With HSE06 on r2SCAN geometries, we obtain for an In atom (neighbours O at 2.11, 2.21, 2.23, 2.24 and 2.26 Å; nearest metal Zn at 2.96 Å; 1.99 Å from the defect) at an O vacancy holding one H (charge 0; as H on metal; the missing O was bonded to 3 In; nearest metals In at 1.8 Å, In at 2.0 Å, In at 2.2 Å, Zn at 3.1 Å and Zn at 3.3 Å) in low-density a-InGaZnO4 (ρ = 4.75 g/cm³) (remark: a learned potential made the glass; it may ionize in a larger cell; this form is never the stable one in HSE06) a net s spin on the atom (in its PAW sphere) of 0.057 electrons, a net p spin on the atom (in its PAW sphere) of 0.039 electrons and a net d spin on the atom (in its PAW sphere) of 0.011 electrons.
With LAK on r2SCAN geometries, we obtain for an O atom (neighbours Ga at 1.83 Å (which has 4 O), Ga at 1.94 Å (4 O), Ga at 2.09 Å (5 O); 3.92 Å from the defect) at an O vacancy (charge +1; the missing O was bonded to 4 Ga; nearest metals Ga at 1.8 Å, Ga at 2.0 Å, Ga at 2.2 Å, Ga at 2.4 Å and Ga at 3.0 Å) in amorphous Ga-Zn oxide (Ga:Zn = 5:1) (remark: a learned potential made the glass; this form is never the stable one in HSE06) a net s spin on the atom (in its PAW sphere) of 0.013 electrons and a net p spin on the atom (in its PAW sphere) of 0.055 electrons.
Calculations on a Ga atom (neighbours O at 1.81, 1.82, 1.86 and 1.88 Å; nearest metal Zn at 2.87 Å; 4.73 Å from the defect) at an O vacancy holding one H (charge 0; as H on metal; the missing O was bonded to 1 Ga and 2 Zn; nearest metals Ga at 1.8 Å, Zn at 1.9 Å, Zn at 1.9 Å, Zn at 3.2 Å and Zn at 3.3 Å) in amorphous Ga-Zn oxide (Ga:Zn = 1:5) with HSE06 on r2SCAN geometries (remark: a learned potential made the glass; it may ionize in a larger cell; this form is never the stable one in HSE06) yield a net s spin on the atom (in its PAW sphere) of 0.002 electrons, a net p spin on the atom (in its PAW sphere) of 0.001 electrons and a net d spin on the atom (in its PAW sphere) of 0.001 electrons.